Simulation summary

GGA-PBE run on PdNi2Sn2 (Pmma) finished: formation enthalpy = -0.3 eV atom⁻¹
LDA run on GaAl₂NSb₂ (Imm2, No. 44) (remark: doubtful: it includes the strain energy of another functional's geometry) finished: formation enthalpy = -0.3 eV atom⁻¹
GGA-PBEsol run on niobium digermanide (I4/mmm, No. 139) (remark: doubtful: it includes the strain energy of another functional's geometry) finished: formation enthalpy = -0.4 eV atom⁻¹; vs measured: NbGe2 (hexagonal, P6222): formation enthalpy = -87.1 kJ/mol (298 K, derived from disproportionation temperature and thermodynamic data)
LAK run on Sn₂GeSi (P-4m2, No. 115) finished: formation enthalpy = 0.1 eV atom⁻¹
RPBE run on ZrSi₇C₈ (P3m1, No. 156) (remark: doubtful: it includes the strain energy of another functional's geometry) finished: formation enthalpy = -0.2 eV atom⁻¹
GGA-PBE run on indium copper oxide InCu₇O₄ (P2/m, No. 10) finished: formation enthalpy = -0.4 eV atom⁻¹
PET-OMat-S+D3(BJ) (machine-learned potential) run on scandium gallium nitride Sc₅GaN₆ (P4/mmm, No. 123) finished: formation enthalpy = -1.8 eV atom⁻¹
PET-OMat-S (machine-learned potential) run on Ti₂Ta₂Ru₅Ni intermetallic (P4mm, No. 99) finished: formation enthalpy = -0.4 eV atom⁻¹
PET-OMat-S (machine-learned potential) run on Pt₂GeSi (P2₁/m, No. 11) finished: formation enthalpy = -0.6 eV atom⁻¹
r²SCAN run on Pt₂PdRuGe₂Si₂ (Pm, No. 6) (remark: doubtful: it includes the strain energy of another functional's geometry) finished: formation enthalpy = -0.5 eV atom⁻¹
PBE+U run on magnesium lanthanum manganese oxide Mg₃LaMn₄O₁₂ (Im-3, No. 204) finished: formation enthalpy = -2.5 eV atom⁻¹
GGA-PBEsol run on BaSrHfTiO₆ (I-4, No. 82) finished: formation enthalpy = -3.4 eV atom⁻¹
r²SCAN run on Ga₂PAs (P3m1, No. 156), P3m1 ordering, 17% unlike pairs finished: formation enthalpy = -0.5 eV atom⁻¹
LDA run on VTa3P4 (Pmm2) (remark: doubtful: it includes the strain energy of another functional's geometry) finished: formation enthalpy = -1.0 eV atom⁻¹
GGA-PBE run on palladium platinum cobalt oxide PdPtCo₂O₄ (P2/m, No. 10) finished: formation enthalpy = -0.9 eV atom⁻¹
SevenNet-0 (machine-learned potential) run on yttrium platinum tin oxide Y₂PtSnO₆ (R-3, No. 148) finished: formation enthalpy = -2.1 eV atom⁻¹